Relaxed structures from a DFT study of gaseous Ti(CH2tBu)Cl3; name: trichloro(neopentyl)titanium

They can include metastable forms and fragments. An ion may have rearranged or come apart. Learned potentials proposed many of the starting structures.

The neutral form of Ti(CH2tBu)Cl3 (5 C, 3 Cl, 11 H and 1 Ti atoms, singlet), relaxed in ωB97X-D3(BJ):
20
pbc="F F F"
Ti 1.07 -1.158 -1.993
C -1.678 0.763 0.855
C -0.27 0.293 0.444
C 0.74 1.403 0.76
C 0.088 -0.976 1.233
C -0.286 0.009 -1.07
H -2.428 -0.023 0.671
H -1.704 1.013 1.928
H -1.976 1.66 0.288
H 0.488 2.331 0.222
H 1.763 1.112 0.48
H 0.736 1.628 1.839
H 0.035 -0.781 2.316
H -0.602 -1.802 1.001
H 1.113 -1.316 1.009
H -1.187 -0.566 -1.372
H -0.281 0.94 -1.668
Cl 3.061 -0.554 -1.355
Cl 0.725 -0.753 -4.108
Cl 0.59 -3.223 -1.48

The cation of Ti(CH2tBu)Cl3 (5 C, 3 Cl, 11 H and 1 Ti atoms, charge +1, doublet), relaxed in ωB97X-D3(BJ):
20
pbc="F F F"
Ti 1.115 -1.216 -1.95
C -1.7 0.773 0.84
C -0.234 0.309 0.433
C 0.749 1.442 0.743
C 0.1 -0.979 1.198
C -0.461 0.11 -1.017
H -2.444 -0.02 0.681
H -1.636 0.991 1.919
H -2.005 1.687 0.312
H 0.488 2.363 0.199
H 1.78 1.161 0.483
H 0.729 1.666 1.819
H 0.072 -0.785 2.28
H -0.613 -1.788 0.978
H 1.12 -1.331 0.967
H -1.148 -0.701 -1.339
H -0.425 0.976 -1.695
Cl 3.058 -0.663 -1.291
Cl 0.832 -0.748 -3.998
Cl 0.623 -3.247 -1.561

The anion of Ti(CH2tBu)Cl3 (5 C, 3 Cl, 11 H and 1 Ti atoms, charge -1, doublet), relaxed in ωB97X-D3(BJ):
20
pbc="F F F"
Ti 1.117 -1.216 -2.019
C -1.689 0.792 0.885
C -0.29 0.319 0.446
C 0.73 1.416 0.791
C 0.067 -0.96 1.22
C -0.264 0.049 -1.069
H -2.444 0.013 0.685
H -1.719 1.028 1.965
H -1.985 1.698 0.328
H 0.478 2.358 0.275
H 1.742 1.12 0.477
H 0.744 1.617 1.878
H -0.005 -0.801 2.311
H -0.604 -1.79 0.945
H 1.097 -1.283 0.994
H -1.161 -0.542 -1.362
H -0.337 1.001 -1.631
Cl 3.183 -0.475 -1.332
Cl 0.691 -0.923 -4.271
Cl 0.649 -3.421 -1.516

The neutral form of Ti(CH2tBu)Cl2 (5 C, 2 Cl, 11 H and 1 Ti atoms, doublet), relaxed in ωB97X-D3(BJ):
19
pbc="F F F"
Ti -1.721 1.315 -0.924
C 0.08 1.053 0.814
C 0.338 -0.3 0.105
C 1.851 -0.5 -0.052
C -0.259 -1.423 0.962
C -0.381 -0.225 -1.259
H -0.978 1.155 1.157
H 0.356 1.918 0.173
H 0.654 1.175 1.743
H 2.056 -1.434 -0.596
H 2.355 -0.555 0.929
H 2.302 0.329 -0.623
H -1.353 -1.315 1.053
H -0.057 -2.403 0.501
H 0.173 -1.428 1.976
H -0.758 -1.197 -1.613
H 0.291 0.187 -2.036
Cl -3.65 0.539 -0.125
Cl -1.3 3.11 -2.186

The cation of Ti(CH2tBu)Cl2 (5 C, 2 Cl, 11 H and 1 Ti atoms, charge +1, singlet), relaxed in ωB97X-D3(BJ):
19
pbc="F F F"
Ti -1.725 0.966 -0.422
C -0.108 0.912 1.041
C 0.327 -0.224 0.001
C 1.814 0.054 -0.289
C 0.11 -1.575 0.696
C -0.448 -0.182 -1.348
H -1.093 0.763 1.567
H -0.027 1.957 0.656
H 0.597 0.874 1.881
H 2.198 -0.697 -0.995
H 2.405 -0.01 0.637
H 1.961 1.051 -0.733
H -0.957 -1.775 0.882
H 0.5 -2.385 0.063
H 0.64 -1.61 1.66
H -0.825 -1.155 -1.688
H 0.065 0.374 -2.147
Cl -3.493 -0.148 0.02
Cl -1.941 2.808 -1.484

The anion of Ti(CH2tBu)Cl2 (5 C, 2 Cl, 11 H and 1 Ti atoms, charge -1, triplet), relaxed in ωB97X-D3(BJ):
19
pbc="F F F"
Ti -1.142 0.922 2.345
C 0.192 -1.344 -1.448
C 0.165 -0.207 -0.407
C 1.572 -0.066 0.199
C -0.2 1.103 -1.125
C -0.857 -0.492 0.71
H -0.802 -1.469 -1.911
H 0.924 -1.15 -2.255
H 0.458 -2.302 -0.969
H 1.851 -0.983 0.746
H 2.334 0.112 -0.582
H 1.609 0.775 0.911
H 0.501 1.321 -1.952
H -0.178 1.954 -0.424
H -1.218 1.042 -1.548
H -1.86 -0.648 0.253
H -0.606 -1.464 1.19
Cl -2.783 -0.054 3.761
Cl 0.04 2.95 2.508
